Simulation summary

formula & case & theory & remark & CTL (0/-1) referenced to the VBM of single-layer WSe₂ [eV] \\
\hline
tungsten vacancy near the interface of amorphous Al₂O₃ on monolayer WSe₂ & 3.2 Å into monolayer WSe₂ from interface 2, site bonded to 6 Se & HISS & one site in one model; the carrier is trapped on other atoms nearby; the same calculation in HSE06 missed its lab check & 0.47 \\